Calculated properties

With HSE06 hybrid DFT, we obtain for TiRuP [P-62m] (r2SCAN structure) an areal ballistic conductance for transport normal to the (0001) plane of 0.455 ×10¹⁵ S/m², an areal ballistic conductance for transport normal to the (10-10) plane of 0.293 ×10¹⁵ S/m², an areal ballistic conductance for transport normal to the (11-20) plane of 0.286 ×10¹⁵ S/m² and an areal ballistic conductance for transport normal to the (10-11) plane of 0.430 ×10¹⁵ S/m².

With r2SCAN meta-GGA, we obtain for an O atom (bonded to 3 In; 3.43 Å from the defect) at an O vacancy holding two H (charge +2; as one H on metal and a hydroxyl; the missing O was bonded to 1 In, 1 Ga and 1 Zn; nearest metals Zn at 1.9 Å, Ga at 2.0 Å, In at 2.5 Å, Ga at 2.7 Å and Ga at 3.1 Å) in amorphous form of InGaZnO4 (remark: such values missed their lab check; a learned potential made the glass) a ¹⁷O QCC (C_Q) of 4.79 MHz and a ηQ of 0.20.

Calculations on an O atom (bonded to 1 In and 3 Zn; 3.29 Å from the defect) at interstitial H (charge -1; as a hydroxyl; nearest metals Zn at 2.5 Å, Zn at 2.5 Å, In at 2.5 Å, Zn at 2.6 Å and Zn at 2.8 Å) in amorphous In-Zn oxide (In:Zn = 1:2) with r2SCAN meta-GGA (remark: such values missed their lab check; a learned potential made the glass; metals trap two of the electrons, and in HSE06 such forms are almost never as stable as charge +1) yield a ¹⁷O QCC (C_Q) of 1.85 MHz and a ηQ of 0.28.

Calculations on the gas-phase dissociative electron attachment e⁻ + AsH2(SiMe3) → AsH2 + SiMe3⁻ with ωB97M-V//ωB97X-D3(BJ) (remark: not checked against measurements) yield a 0 K thermochemical threshold energy of 2.07 eV.

Calculations on a substitutional Ni impurity at the Hf site (Ni_Hf) in m-HfO2 (net spin 2 μB at charge +2 and 1 μB at charge +1) with HISS (remark: the same atoms are lower as another defect; the host also self-traps holes; such values missed their lab check) yield a vertical photoionization energy for hole emission from charge state +2 of 2.16 eV.

Calculations on a freestanding 0.44 nm (112) film of NbP [#109] (4 atomic layers, unlike faces with the top one Nb-terminated, 300 K, current along [1-10]) with PBEsol + non-self-consistent spin-orbit coupling on rescaled r²SCAN geometries (remark: not checked against measurements; very sensitive to the Fermi level) yield a ballistic conductance per unit width of 0.386 G₀/nm, a ballistic conductance normalised to cross-sectional area of 0.0690 ×10¹⁵ S/m², a conductance per unit cross section relative to bulk in the ballistic limit of 1.07 and a (σ/τ)/(σ/τ)_bulk at equal constant τ of 0.465.

With HISS, we obtain for N replacing O, with added H, close to the interface of the a-SiO2/a-InGaZnO4 heterostructure, model no. 2 (1.5 Å into the amorphous InGaZnO4 from interface 1) (remark: one site in one model; an unsure charge correction; the passivant doesn't stay bonded at the defect; includes a wider rearrangement of the stack; its depth differs with its charge; not checked against measurements) an Eb(H) at constant q = +3 (vs. free H atom, Eb > 0 means bound) of 5.16 eV.

Calculations on the reaction [C5H14NSi]* + AlMe3 → Me* + [C5H14NSi]AlMe2* (AlMe3 = trimethylaluminium) at a full inhibitor layer of (dimethylamino)trimethylsilane (bound by SiMe3(NMe2) → SiC5H14N* + ½ H2; 1.9 per nm²) on bare Ru(0001) (1.57 nm² cell) with r²SCAN+rVV10 (remark: an unconfirmed saddle) yield an Al–N distance between the reacting atoms in the transition state of 1.96 angstrom, an Al–C distance between the reacting atoms in the transition state of 3.05 angstrom and a C–Ru distance between the reacting atoms in the transition state of 2.21 angstrom.

With PBE0-D3(BJ)//ωB97M-V, we obtain for the gas-phase reaction Cu(thd)2 + HF → CuF(thd) + Hthd (thd: 2,2,6,6-tetramethyl-3,5-heptanedionato) (remark: not checked against measurements; the saddle lies below the separated products; the barrier from the reactants' complex may be much higher) a ΔH‡ (298 K), one step, relative to separated reactants of 5.5 kJ/mol.

Calculations on an O atom (bonded to 1 Ga and 3 Zn; 3.41 Å from the defect) at an O vacancy (charge +2; the missing O was bonded to 2 Ga and 1 Zn; nearest metals Ga at 1.9 Å, Ga at 2.0 Å, Zn at 2.2 Å, Zn at 3.1 Å and Ga at 3.2 Å) in amorphous Ga-Zn-O with Ga:Zn = 1:1 with r2SCAN meta-GGA (remark: such values missed their lab check; a learned potential made the glass) yield a ¹⁷O QCC (C_Q) of 2.52 MHz and a ηQ of 0.88.

Calculations on tetrakis(dimethylamido)hafnium adsorbed on a full inhibitor layer of 3-hexyne (bound by hexyne → C6H9* + ½ H2; 3.0 per nm²) on bare Pt(111) (1.67 nm² cell) with optB88-vdW//r²SCAN+rVV10 (remark: not checked against measurements) yield an adsorption energy for molecular (undissociated) adsorption, negative if favourable of -0.96 eV.

With HSE06 hybrid DFT, we obtain for a N–N defect pair (N_i–N_i) in wurtzite AlN (in its lowest form at each charge) (remark: not checked against measurements) a (+1/0) donor level above the valence band of 2.67 eV, a pressure derivative of the (+1/0) level position above the valence-band maximum of -3 meV/GPa and a ∂(E_CBM − ε(+1/0))/∂P of 46 meV/GPa.

With RPBE on r²SCAN geometries, we obtain for a substitutional In impurity at the Sc site (In_Sc) in Al3Sc [#221] (remark: not checked against measurements) a defect formation energy of dissolved In, chemical potentials fixed by bulk In and bulk Sc of 3.35 eV.

With PBEsol + defect scattering theory, we obtain for off-center O_Si in CaSi [#63] (remark: not checked against measurements; a host atom left its site as it relaxed) an orientationally averaged specific residual resistivity (dilute limit) of 56.2 μΩ cm per at.%.

With r²SCAN+rVV10//rev-vdW-DF2, we obtain for an adlayer of atomic N on Rh(211) (1.07 nm² cell) (remark: the surface itself rearranges; at best metastable in rev-vdW-DF2; the slab's lower magnetic state isn't used) an average formation energy per adsorbate at a coverage of 16.9 nm⁻², relative to gas-phase N2 of 0.51 eV.

With scalar-relativistic r²SCAN, we obtain for a free pair of neutral strontium and tungsten atoms (lowest electronic state found) an E_HOMO at R = 2.4 Å of -2.63 eV, an E_HOMO at R = 2.6 Å of -3.28 eV and an E_HOMO at R = 2.8 Å of -3.33 eV.

With HISS, we obtain for a-InGaZnO (In:Ga:Zn = 1:1:2) with one O atom replaced by F (remark: a learned potential made the glass; not checked against measurements) a standard deviation over sites of the reaction energy for filling the O vacancy from ½F2 (charge 0 when empty, +1 when filled, Fermi level at the CBM) of 0.39 eV and a standard deviation over sites of the reaction energy for filling the O vacancy from ½F2 (charge +2 when empty, +1 when filled, Fermi level at the CBM) of 0.57 eV.

Calculations on a 6-atom Mo cluster on the bare RuAl(110) surface (lowest form found, unreacted with the surface) with RPBE (remark: the same calculation in r2SCAN+rVV10 missed its lab check) yield an Eb = [n E_adatom/slab − E_cluster/slab − (n − 1) E_slab]/n of 0.44 eV, a dissociation energy for loss of one atom as an isolated adatom of 0.44 eV, an energy per metal atom referenced to the bulk phase of the metal of 0.97 eV, a mean adsorption energy per atom relative to free atoms (positive = exothermic) of 4.68 eV, a dissociation energy into adsorbed 4-atom and 2-atom clusters of 1.06 eV and a dissociation energy into adsorbed 3-atom and 3-atom clusters of 0.95 eV.

Calculations on an O atom (bonded to 2 Ge at 1.74 Å with an angle of 135°; 5.5 Å into the amorphous GeO2 from the interface) in a stack of GeO2/Ge(111) with PBEsol ΔSCF on HSE06 geometries (remark: atoms' shifts narrowly missed their lab check; one small model of the interface) yield an O 1s XPS peak shift towards higher binding energy from the average position inside the amorphous GeO2 of -0.11 eV, a ΔEB(O 1s, initial state) relative to the amorphous GeO2 interior mean of -0.18 eV and a screening contribution to the O 1s binding energy shift relative to the average in the amorphous GeO2 interior of 0.07 eV.

With transition-state theory on HSE06-D3(BJ)//r²SCAN+rVV10 with a CCSD(T) cluster correction, we obtain for the etch step (*O)3GeF + HCl(g) → (*O)2GeClF + *OH (HCl breaking the Ge-O back bond; Ge in place of the reacting Si atom) on (101)-oriented α-cristobalite SiO2 with 4.9 single surface silanol groups per square nanometer (1.63 nm² cell) (remark: r2SCAN+rVV10 missed its lab check on barriers) a log10(r/s⁻¹) for barrier crossing per vacant site from the gas at 1 Torr and 25 °C of -12.8, a log10(r/s⁻¹) for barrier crossing per vacant site from the gas at 1 Torr and 250 °C of -6.3, a log10(r/s⁻¹) for barrier crossing per vacant site from the gas at 1 Torr and 600 °C of -2.7, a log₁₀ of the surface reaction rate constant k (s⁻¹) from the adsorbed state at 25 °C of -7.7, a log₁₀ of the surface reaction rate constant k (s⁻¹) from the adsorbed state at 250 °C of 0.5 and a log₁₀ of the surface reaction rate constant k (s⁻¹) from the adsorbed state at 600 °C of 4.8.

Calculations on the elementary step Mo(NH3)(CO)3* → Mo(NH3)(CO)2* + CO* on the Mo/N termination of β-Mo2N(001) with harmonic transition-state theory on RPBE//rev-vdW-DF2 (remark: only an estimate, as no saddle converged) yield a log10(kf/s⁻¹) at 200 °C of 10.1, a log10(kf/s⁻¹) at 300 °C of 10.6 and a log10(kf/s⁻¹) at 400 °C of 11.0.

With rev-vdW-DF2//r²SCAN+rVV10, we obtain for the reaction Ti(hfac)4* → Ti vacancy + Ti(hfac)4(g) at a top Ti atom (originally bonded to 4 O and 2 F) on fluorinated anatase TiO2(101) with an F coverage of 10.3 nm⁻² (1.16 nm² cell) (remark: not checked against measurements; crowded by its periodic images) a desorption energy of the etching product of 1.35 eV.

With RPBE//r²SCAN+rVV10, we obtain for the reaction Cl* + H* → HCl(g) (recombinative desorption) at neighbouring atoms of two dimers in one row (Ge-Cl and Ge-H) on otherwise clean Ge(001)-2×1 (2.56 nm² cell) (remark: r2SCAN+rVV10 missed its lab check on barriers) an activation energy of 1.20 eV, a reverse barrier height with respect to the products in their adsorbed state of 0.06 eV and a ΔE‡_overall, largest rise from any state to a subsequent one, desorption step included of 1.20 eV.

With ωB97M-V/SMD//B3LYP-D4, we obtain for the aqueous cleavage of the Si-O bond of Si(OH)-O at a corner of the prism Si6O9, on the edge between its two triangles, whose other corners bear H (a cluster model of SiO2) by HF with H3O⁺ (3 further explicit waters, etchant at 1 mol/L, its parts already together, associative path) (remark: this method missed its lab check) a G(reactant complex) − G(separated reactants) at 25 °C of 31.3 kJ/mol, a ΔG‡(TS1) vs. separated reactants (Si–F formation + H transfer, 25 °C) of 61.4 kJ/mol, a free energy of the adduct intermediate relative to the isolated reactants at 25 °C of 52.3 kJ/mol, a ΔG‡ of the second TS (Si–O scission with H transfer, 25 °C) measured from the separated reactants of 69.2 kJ/mol and a G(product complex) − G(separated reactants) at 25 °C of 19.6 kJ/mol.